DFT results

PBEsol + Boltzmann transport with a constant mean free path predicts that antiperovskite La3InN (Pm-3m) (r2SCAN structure) (remark: the same calculation in r2SCAN missed its lab check; without dispersion, so weakly bound layers or chains may lie too far apart) has a low-field Hall coefficient R<sub>0</sub> at T = 295 K of -0.134 ×10⁻¹⁰ m³/C.

DFT-LDA predicts that Ca and Hf co-doped wurtzite AlN (8.33% and 8.33% of cation sites, respectively) ((0001) film at +1% biaxial strain, one quasi-random Al40Ca4Hf4N48 cell) (remark: not checked against measurements) has a stiffened longitudinal acoustic velocity along c of 8.51 km/s.

r²SCAN+rVV10//rev-vdW-DF2 gives BI3 adsorbed on Mo(321) (remark: the same calculation in rev-vdW-DF2 missed its lab check; an adsorbate has partly split; some starts fell apart, so it may be short-lived) an adsorption energy E<sub>ads</sub> (negative = bound) of -2.68 eV and a formation energy (gas-phase references: HI, BH<sub>3</sub>, H<sub>2</sub>) of -4.36 eV.

ωB97M-V//ωB97X-D3(BJ) gives gaseous In(OtBu) (name: (tert-butoxo)indium) (remark: not checked against measurements) an EA_adiab of 0.14 eV.

HISS gives a B interstitial defect in monoclinic hafnium oxide (net spin 0 μB at charge +1 and 1 μB at charge 0) (remark: one charge is never the lowest (negative U); from an extrapolated curve; such values missed their lab check) a relaxation energy in charge state 0, from the equilibrium geometry of charge state +1 of 1.15 eV and a Huang–Rhys factor S for relaxation in charge state 0 from the geometry of charge state +1 of 26.

optB88-vdW//rev-vdW-DF2 gives the reaction Co(CO)3(NO)* → Co(CO)3* + NO* on Co(0001) (remark: the same calculation in rev-vdW-DF2 missed its lab check; it probably has a faster way to split) an energy of the activated complex relative to the reactant in the gas phase of -2.51 eV.

r²SCAN on r²SCAN+rVV10 geometries predicts that a surface Rh atom (bonded to 9 Rh, and to N of the adsorbate; 0.1 Å above the adsorbate-free surface's top heavy atom; one of 4 alike) beside the adsorbed product of the step N2H4 → NH2* + NH2* (N2H4 dissociates at its N-N bond) on clean Rh(111) (coverage 1.01 per nm²) (remark: the product may have lower forms) has a ground-state QTAIM charge of Rh of 0.12 e and a QTAIM charge of Rh in the presence of the core hole, including the hole's charge of -0.01 e.

PBE0-D3(BJ) gives the gas-phase reaction BiH2Et → BiH3 + C2H4 (remark: not checked against measurements) a heat of reaction at 298 K (ΔH, negative if exothermic) of 112.7 kJ mol⁻¹ and a ΔS of reaction at T = 298 K and p = 1 bar of 136 J/(mol K).

PBE0-D3(BJ) gives gaseous Al(EtCp) a d<sub>min</sub>(Al-C), centre to ligand of 2.329 Å, a maximum Al-C bond length (center to ligand) of 2.348 Å, an intrinsic atomic orbital charge of the central Al atom of 0.29 e and a Bader charge of the central Al atom of 0.79 e.

DFT (PBEsol) gives diffusion of the interstitial O along the Σ3 (112)[1-10] symmetric tilt grain boundary in L12 Al3Sc (remark: not checked against measurements) a barrier height for diffusive migration along [1-10] of 1.21 eV, a barrier height for diffusive migration along [11-1] of 1.57 eV, a migration barrier along the easiest direction, referenced to bulk of 0.78 eV and a migration barrier in the easiest direction minus the bulk's, plus the segregation energy of -0.34 eV.

HSE06 + Boltzmann transport with a constant mean free path gives TlCu<sub>2</sub>Te<sub>2</sub> (I4/mmm) (r2SCAN structure) (remark: not checked against measurements) a three-axis average of the transverse orbital MR at a field-mean free path product of 100 T nm of 1.1 %, a three-axis average of the transverse orbital MR at a field-mean free path product of 1000 T nm of 43 %, an ordinary (orbital) longitudinal magnetoresistance averaged over three axes at a field–mean-free-path product of 100 T nm of 0.79 % and an ordinary (orbital) longitudinal magnetoresistance averaged over three axes at a field–mean-free-path product of 1000 T nm of 26 %.

HSE06 (partly with r²SCAN force constants) + T-matrix and Boltzmann transport predicts that a Hf-on-C substitution in β-silicon carbide (neutral, Hf relaxed off the site, like an interstitial beside a vacancy, 1e20 defects/cm³) (remark: the same calculation in r2SCAN missed its lab check; may not be converged in the phonon mesh; from a small supercell, whose images affect the defect strongly) has a lattice contribution to the thermal conductivity at 200 K of 149 W/m-K, a lattice contribution to the thermal conductivity at 400 K of 109 W/m-K and a lattice contribution to the thermal conductivity at 600 K of 88.2 W/m-K.

r²SCAN ΔSCF on r²SCAN+rVV10 geometries gives a Cl atom (in Cl3Zr; bonded to Zr; accepting an H bond from N; one of 2 alike) of the adsorbed product of the step N-H* + ZrCl4 → N-ZrCl3* + HCl on β-Si<sub>3</sub>N<sub>4</sub> (0001) with surface densities of 6.0 nm⁻² for NH<sub>2</sub> and 6.0 nm⁻² for NH (coverage 0.67 per nm²) (remark: its lab check passed, but had no case like this; the product may have lower forms) a Cl 2p3/2 binding energy (referenced to the vacuum level of the adsorbate-free surface, calibrated to one measured line) of 201.53 eV.

ωB97X-D3(BJ) gives the gas-phase reaction Hf(CH3)2Cp2 + B(OH)(OSiH3)2 → Hf(OB(OSiH3)2)(CH3)2Cp + CpH (second reactant: a molecular model of boron's hydroxyl; surface modeled: silica) a newly formed Hf–O bond distance in product 1 of 1.96 Å, a MBO of the newly formed Hf–O bond in product 1 of 0.90, a Hirshfeld stockholder charge on the first product's hafnium atom of 0.69 e, a H-C distance (new bond, second product) of 1.11 Å and a Mayer bond index for the H-C bond formed in the second product of 0.92.

PBE0-D3(BJ) gives the gas-phase reaction AlMe2(vinyl) → AlHMe2 + C2H2 (remark: not checked against measurements) a heat of reaction at 298 K (ΔH, negative if exothermic) of 203.5 kJ mol⁻¹ and a ΔS of reaction at T = 298 K and p = 1 bar of 134 J/(mol K).

r²SCAN+rVV10 gives tetragonal (P42/nmc) ZrO2 with Ba on 3.12% of the cation sites and compensating vacancies on 1.56% of the O sites (clamped to the polar phase's (001) plane at -3% biaxial strain, in its own lowest orientation, one quasi-random Zr31BaO63 cell) a mass per unit volume of 6.203 g cm⁻³ and an effective infrared-active mode frequency of 213 cm-1.

HSE06 on r²SCAN geometries predicts that an O atom (bonded to 2 In and 2 Zn at 1.94 to 2.40 Å) in amorphous phase of In-Ga-Zn-O with 5:1:3 cation stoichiometry (defect-free, quenched sample 3) (remark: such values missed their lab check; a learned potential made the glass) has a C_Q (e²qQ/h) of ¹⁷O of -1.68 MHz.

r²SCAN-D4//ωB97X-D3(BJ) gives the gas-phase dissociative ionization e⁻ + TaCl5(NMe3) → TaCl4(NMe3)⁺ + Cl + 2 e⁻ (remark: not checked against measurements) a reaction threshold energy from thermochemistry at 0 K of 10.03 eV.

DFT (PBEsol) gives an anatase TiO<sub>2</sub> supercell of 8 formula units with 1 Al substituting for Ti and 1 F for O (lowest arrangement found, stress-free, space group Cm) (remark: not checked against measurements) a lowest zone-centre optical mode frequency (24-atom cell, LO–TO splitting neglected) of 69 cm-1 and a frequency of the hardest optical Γ mode in the 24-atom cell with no LO-TO correction of 834 cm-1.

ωB97M-V//r²SCAN+rVV10 predicts that the reaction Ga* + 3 HCl(g) + NH3(g) → Ga vacancy holding 3 H + GaCl3(NH3)(g) at a top Ga atom (originally bonded to 3 O) on clean β-Ga<sub>2</sub>O<sub>3</sub>(010) (1.37 nm² cell) (remark: not checked against measurements; the surface is metastable, as it has a lower form) has an overall reaction energy per atom removed of -5.29 eV.

ωB97X-D3(BJ) gives the product complex of the gas-phase abstraction WOCl4 + CH3 → WOCl3 + CH3Cl (doublet) an entropy difference ΔS vs. free reactants (298 K, 1 bar) of -118.9 J/(mol K), a sum of Hirshfeld atomic charges Σq over the fragment from reactant 1 of -0.17 e and a net unpaired spin population on the atoms from the first reactant of 1.00.

PBEsol + Boltzmann transport gives Al-terminated θ-CuAl2(001) roughened by 0.5 monolayer of its own atoms on random lattice sites (mean of 2 samples, 144 Å² surface cell) (remark: the same calculation in r2SCAN missed its lab check on pure metals) a degree of diffuse electron scattering, 1 - p (0 when purely specular) of 0.733 and a (ρ − ρ<sub>bulk</sub>)·d per surface of a thick film of 13.91 μΩ cm nm.

PBE0-D3(BJ)//ωB97X-D3(BJ) predicts that the gas-phase dissociation MoO2EtCl → MoO2Et + Cl (remark: not checked against measurements) has a bond dissociation energy D_0 of 4.27 eV.

HSE06 hybrid DFT predicts that a Cu interstitial defect in aluminum antimonide (F-43m) (with the pure elements as reservoirs) (remark: a lower state may be missing; the guest may have taken a host atom's site; not checked against measurements) has a defect formation energy ΔH<sub>D</sub>,q (q = -1, E<sub>F</sub> = E<sub>V</sub>) of 2.86 eV.